Hf2TiRu4Al in Pmmm
functional: HSE06
transverse speed of sound in a polycrystal: 3.248 km/s
elastic Debye temperature: 433.8 K

YRhGe in Pnma, neutral H_{i} defect, vs. pure elements, 24 atoms/cell
functional: PET-OMAD-S (machine-learned potential)
formation energy: -0.29 eV

Ta3AsP2 in P-6m2, (11-20) face, 9.9-Å-thick slab
functional: HISS
work function: 4.27 eV

Mo3Ir in Pm-3n, Cd_{Mo} defect, 1 out of 24
functional: r²SCAN
lattice constant a: 4.979 Å
mean distance from the doped site to its 14 nearest neighbours: 2.904 Å
change in volume per atom: 0.748 %

NbV7W6 in Pm
functional: PBEsol
volume: 14.4 Å³/atom

Hf3ZrS8, sheet
functional: N12-SX
electron affinity: 4.84 eV

Mg2Cd3SSe4 in Imm2, neutral V_{Cd} defect (next to 1 S and 3 Se), supercell size: 30 atoms
functional: MGGAC
net spin moment of the cell: 1.999 μB
largest spin moment on one atom: 0.340 μB

Ta3W4N7 in P-6m2, C substituting for N (site 4 of 4), 4.76% C
functional: r2SCAN+SOC
density of states within about 0.4 eV of the Fermi level: 0.381 states/eV per atom

Rb4ZnCdPbSn in Cm
functional: PBEsol
volume: 39.5 Å³/atom

LaMnRuP2 in I-4m2, (100) face, 4.0-Å-thick slab
functional: r²SCAN
magnetic moment: 0.40 μB/atom

V5Cu in C2/m
functional: HSE06
density of states within about 0.4 eV of the Fermi level: 0.696 states/eV per atom

TiCu2Al in P2/m, neutral Ti-on-Al antisite, 36-atom cell, from the pure elements
functional: PET-OMAD-S (machine-learned potential)
formation energy: 0.45 eV

CoNi2Cu5 in R3m, (11-20) surface, 6.2 Å film
functional: r²SCAN
density of states within about 0.2 eV of the Fermi level: 0.542 states/eV per atom
spin polarisation near the Fermi level: -46.77 %
largest spin moment on one atom: 2.142 μB

Zr2SbP in P63/mmc, Hf substituting for Zr, 1 in 16
functional: HSE06
remark: doubtful: it includes the strain energy of another functional's geometry
substitution energy: 0.37 eV

ScInGaN3 in P3m1, Cd_{Sc} defect (site 2 of 2), 1 out of 6
functional: r²SCAN
lattice constant a: 3.398 Å
lattice constant c: 16.60 Å
mean distance from the doped site to its 4 nearest neighbours: 2.233 Å
change in volume per atom: 0.441 %

Ca5Ir3O12 in P-62m, Se_{O} defect (4-fold site), 1 out of 24
functional: HSE06
substitution energy: 2.75 eV